Computed values

At the DFT (PBEsol) level, cubic AuNi3O (Pm-3m, cubic) shows a formation energy of -0.23 eV/atom. At the TASK level, trigonal SnHf3S7Se (P3m1, trigonal) shows an electron effective mass of 0.58 mₑ. According to LAK, hexagonal Mo3NbS4Se4 (P-6m2, hexagonal) has an average DOS within approximately ±0.4 eV of the Fermi level of 0.199 states/eV per atom. According to PET-MAD-S 1.6+D3(BJ) (machine-learned potential), monoclinic C2H6Cl2SO (P2_1, monoclinic) (at 6 GPa) has a lowest optical phonon frequency at Γ (imaginary shown as negative) of 56.61 cm⁻¹. According to hybrid DFT (HSE06), tetragonal Al5As4P (I-4, tetragonal) has a formation energy of -0.66 eV/atom. According to PET-OMat-S (machine-learned potential), trigonal Cd5MgS2Te4 (P3m1, trigonal) (remark: without LO-TO splitting) has a highest Γ-point phonon frequency of 345 cm⁻¹. According to DFT (r2SCAN), rhombohedral SnGe3Si10 (R3m, rhombohedral) (+2% biaxial strain in (0001), no Poisson relaxation) (remark: doubtful: the gap is so narrow that the bands may be crossed or inverted) has a theoretical VBM–CBM gap of 0.04 eV. At the r2SCAN+D3(BJ) level, orthorhombic TaSe5 (Cmcm, orthorhombic) ((100) in-plane biaxial strain of +1%) shows a maximum distance from Ta to its first-shell neighbors of 2.671 Å and a strain perpendicular to the (100) plane of -0.386 %. According to PET-OMat-S (machine-learned potential), triclinic NiRhVTa5 (P1, triclinic) (P1 atomic arrangement with 50% mixed pairs) has a mean atomic volume of 16.3 Å³/atom. According to HSE03, Sr2Pd2TeSeO12 (C2) has a theoretical VBM–CBM gap of 3.21 eV. According to sX-LDA, rock-salt BaO ([001]–[110] shear strain: +1.5%) (remark: doubtful) has an electron effective mass of 0.48 mₑ. When unstrained BaO (phase not stated) is measured, the electron mass is 0.59 m_e (600 K, Hall mobility). According to HSE06+D3, rhombohedral CS14 (R-3m, rhombohedral) (at 1 GPa) has a volume change of -10.89 %. At the DFT (PBEsol) level, monoclinic IrU (P2_1/c, monoclinic) (uniaxial strain ε = +4.5% along [010]) shows a maximum distance from U to its first-shell neighbors of 3.069 Å and an average transverse strain of -1.389 %. At the DFT (PBEsol) level, monoclinic Al5IrTa2 (C2/m, monoclinic) (uniaxial strain ε = +1.2% along [010]) shows a mean atomic volume of 15.7 Å³/atom. According to DFT (PBEsol), hexagonal In9Ir2Ba (P6/mmm, hexagonal) has a formation energy of -0.29 eV/atom. At the DFT (r2SCAN) level, tetragonal Ga2Sc2Y3N7 (I4/mmm, tetragonal) shows a mean atomic volume of 12.6 Å³/atom. At the MS2 level, tetragonal Hf2SnSrO6 (P4/mmm, tetragonal) shows a theoretical VBM–CBM gap of 3.14 eV. At the optPBE-vdW level, InGa3Tl4Se8 (P3m1) (+1% biaxial strain in the (0001) plane) shows an elastic strain energy of 1.077 meV atom⁻¹ and an avg. in-plane stress (+ = tension) of 0.605 GPa. At the DFT (PBEsol) level, tetragonal Al4Ni2CoFeIr4Zr4 (I-42m, tetragonal) shows an average DOS within approximately ±0.4 eV of the Fermi level of 0.517 states/eV per atom, a spin polarization near the Fermi level of 19.24 % and a largest atomic spin magnetic moment of 1.001 μ_B. According to hybrid DFT (HSE06), tetragonal Pd2CaSiP (I4mm, tetragonal) has a theoretical VBM–CBM gap of 0.00 eV. At the r2SCAN+rVV10 level, triclinic C6H12N2PdS4 (P-1, triclinic) ((100) in-plane biaxial strain of -1%) shows a hole conductivity effective mass (directional harmonic mean) of 2.415 mₑ, an elastic strain energy of 0.156 meV atom⁻¹ and an avg. in-plane stress (+ = tension) of -0.249 GPa. At the MS-PBEl level, hexagonal CaAs (P6_3/mmc, hexagonal) (starting prototype: NiAs) shows a formation energy of -0.79 eV/atom. At the PET-OMat-S (machine-learned potential) level, tetragonal Cr3V5 (P4/mmm, tetragonal) shows a mean atomic volume of 12.6 Å³/atom. At the hybrid DFT (HSE06) level, hexagonal Sn2CoMn (P6/mmm, hexagonal) (up-up-down spin configuration) shows a largest atomic spin magnetic moment of 3.728 μ_B. According to hybrid DFT (HSE06), trigonal ZnHgTe2 (P3m1, trigonal) (remark: doubtful: it includes the strain energy of another functional's geometry) has a formation energy of -0.41 eV/atom. According to DFT (PBEsol), rhombohedral GaB4Sb3P2 (R3m, rhombohedral) has a formation energy of 0.19 eV/atom. According to DFT (PBEsol), tetragonal Mg3S2Se (P-4m2, tetragonal) has a mean atomic volume of 23.7 Å³/atom. At the GAM level, rhombohedral V3TiC3 (R3m, rhombohedral) ((0001) in-plane biaxial strain of -1.5%) shows a mean atomic volume of 9.9 Å³/atom. At the DFT (PBEsol) level, trigonal Zn3Be3Se5Te (P3m1, trigonal) shows a formation energy of -0.60 eV/atom. At the DFT (r2SCAN) level, trigonal Al3Fe2 (P-3m1, trigonal) (remark: not the ground state; doubtful; without LO-TO splitting) shows a highest Γ-point phonon frequency of 398 cm⁻¹. At the hybrid DFT (HSE06) level, tetragonal NbYO4 ((001) in-plane biaxial strain of +1%) shows a theoretical VBM–CBM gap of 5.42 eV. Measurements on unstrained NbYO4 (C2/c) find an optical gap of 4.1 eV (absorbance spectrum). According to vdW-DF2, YCu2AlGa (I4mm) (at 10 GPa) has an average DOS within approximately ±0.2 eV of the Fermi level of 0.518 states/eV per atom.